Computed values

GeC (space group R-3m), +2.4% uniaxial strain along [0001], other dimensions held by PBEsol => elastic strain energy 8.536 meV atom⁻¹, uniaxial tensile stress (negative in compression) 9.255 GPa
WMoBSi (space group P3m1, trigonal) by PBEsol => bulk modulus K 256 GPa